DFT results

Mg3Ir2PdIn3, (10-10) film, about 13 Å thick (on the ordered crystal's own axes), with Hg for the outermost In; DFT-LDA; work function 3.72 eV
(0001)-oriented Al2HfSc4 surface in R-3m, 14.5-Å-thick slab; HSE; work function 3.01 eV
(101)-oriented AuCu8 surface in I4/mmm, 9.9-Å-thick slab; GGA-PBEsol; work function 4.60 eV
(0001)-oriented CrMo2 surface in P-3m1, 7.9-Å-thick slab; SOGGA; work function 3.96 eV
(010)-oriented Pd5Pt surface in C2/m, 16.5-Å-thick slab; r²SCAN+SOC; work function 4.89 eV
(110)-oriented CoMnO4 surface in Imma, 4.0-Å-thick slab; GGA-PBEsol; work function 5.89 eV
(10-10)-oriented InMgNi2 surface in P63/mmc, 3.7-Å-thick slab; HSE (remark: doubtful); work function 4.43 eV
HfTe6Ti2 in P-31m, 2D sheet, 4L; rev-vdW-DF2 (remark: doubtful); work function 4.95 eV
SeTe3Zr2, substitutional antimony on the zirconium site (next to 6 Te) in a sheet, 1 out of 12; WC; work function 5.22 eV
(100)-oriented AuBa surface in Pnma, 8.3-Å-thick slab; optB88-vdW; work function 2.24 eV
(100)-oriented CoRh4 surface in C2/m, 11.4-Å-thick slab; PBEsol+SOC; work function 4.97 eV
CoGa2Ti, (001) surface slab, about 9 Å thick, orientation given in the ordered crystal's axes, with silicon in place of the outermost gallium; r²SCAN; work function 4.67 eV
(110)-oriented InSb-IV surface in Cmcm, 8.7-Å-thick slab; r²SCAN+rVV10 (remark: doubtful: the cells may differ in a second way, such as a distortion that only some of them made, so their differences needn't come from the stated change); work function 4.56 eV [experimental value: InSb (F-43m): work function 4.75 eV (single crystal, (110) face, n-type)]
Hf2VS6 in R-3, sheet, 2 layers; rVV10; work function 6.06 eV
(110)-oriented Mo2PdV3 surface in P4/mmm, 8.7-Å-thick slab; SOGGA; work function 4.65 eV
NbS6Sn2 in R-3, 2D sheet, 1-layer; r²SCAN (remark: doubtful: the cells may differ in a second way, such as a distortion that only some of them made, so their differences needn't come from the stated change); work function 6.08 eV
(100)-oriented Mg3Zn2 surface in Immm, 6.6-Å-thick slab; HSE03; work function 3.90 eV
(101)-oriented GaPt5Zn4 surface in P4/mmm, 8.4-Å-thick slab; r²SCAN (remark: doubtful: the cells may differ in a second way, such as a distortion that only some of them made, so their differences needn't come from the stated change); work function 4.89 eV
(001)-oriented AlAu2 surface in Pnma, 8.9-Å-thick slab; DFT-LDA (remark: doubtful); work function 4.84 eV
(110)-oriented Co2IrW surface in Cmcm, 9.1-Å-thick slab; mBEEF; work function 5.02 eV
(001)-oriented Ga4La9 surface in I4/m, 7.6-Å-thick slab; GGA-PBEsol; work function 3.01 eV
(100)-oriented AlPt2 surface in Pnma, 5.4-Å-thick slab; r²SCAN+SOC (remark: doubtful: the cells may differ in a second way, such as a distortion that only some of them made, so their differences needn't come from the stated change); work function 4.69 eV
MgZr3Pt2PdAl2 in Amm2, (010) surface, 12.4 Å film; r²SCAN+SOC; work function 3.89 eV
(10-10)-oriented Cl3CoTl surface in P63/mmc, 5.9-Å-thick slab; GGA-PBEsol; work function 5.10 eV
Ag4Cu3 in C2/m, (100) surface, 9.4 Å film; GGA-PBEsol; work function 4.51 eV
LaCuNiGe2 in I-4m2, (100) surface, 4.2 Å film; WC; work function 3.57 eV
(001)-oriented Ir2NiO6 surface in P42/mnm, 13.9-Å-thick slab; BEEF-vdW; work function 6.15 eV
ScPtPdIn in F-43m, (110) surface, 4.6 Å film; BLYP; work function 3.34 eV
(010)-oriented O8Ti3W surface in Immm, 9.8-Å-thick slab; HSE12s (remark: doubtful: this k-mesh is coarse for a metal); work function 5.46 eV
(10-10)-oriented Al3RhSn2Y3 surface in P-62m, 12.4-Å-thick slab; GGA-PBEsol; work function 3.41 eV
(101)-oriented Ga10La2Pd surface in I4/mmm, 8.6-Å-thick slab; GGA-PBEsol; work function 4.16 eV
Hf4TiC2N3 in Immm, (010) surface, 9.0 Å film; GGA-PBEsol; work function 2.96 eV